Computed values

ScTiBiAlO6 (R3) was studied in PBEsol (remark: doubtful: the cell and its end members may not have kept one structure), where its mixing energy relative to Sc2BiAlO6 and Ti2BiAlO6 in the R3 structure equals 14.00 meV atom⁻¹.